First-principles data

ordered ZnIn1.5Ga0.5Te4 [C2] / GGA-PBEsol / density: 5.814 g/cm³ / mean distance to the nearest neighbour: 2.680 Å / lattice constant a: 8.541 Å / lattice constant b: 12.24 Å / lattice constant c: 8.555 Å / β of the conventional cell: 90.05 °
TiCuAl4 [Cmmm] / SCAN / density of states within about 0.4 eV of the Fermi level: 0.420 states/eV per atom
HfTiS4 [Pc] / GGA-PBE / formation energy: -1.29 eV/atom
HfWN2 (hafnium tungsten nitride) [P-6m2] / PET-MAD-S 1.6 (machine-learned potential) / formation energy: -1.00 eV/atom
Ti4V3MoN4 (titanium vanadium molybdenum nitride) [Pmm2], sulfur at the nitrogen position (site 2 of 4), 25% S substitution / AM05 / density of states within about 0.4 eV of the Fermi level: 0.829 states/eV per atom
TaTiNb2O8 (tantalum titanium niobium oxide) [Pmmm] / MACE-MPA-0 (machine-learned potential) / shear modulus (Hill average): 73.39 GPa / Young's modulus (Hill average): 197.2 GPa / highest zone-centre vibration of the computed cell: 633.3 cm⁻¹ / Poisson's ratio (Hill average): 0.344 / longitudinal speed of sound in a polycrystal: 6.985 km/s / transverse speed of sound in a polycrystal: 3.410 km/s
orthorhombic monostrontium ruthenate(001), 8.4-Å-thick slab / GGA-PBE (remark: doubtful: differences from other cells or methods may come from unequal k-meshes, smearings or other settings) / largest spin moment on one atom: 0.989 μB
dipotassium selenide [I4/mmm], bismuth at the selenium position, +1.5% (001) epitaxial strain, dopant fraction 1/8 / r2SCAN+D3(BJ) (remark: doubtful: it includes the strain energy of another functional's geometry) / substitution energy: 3.39 eV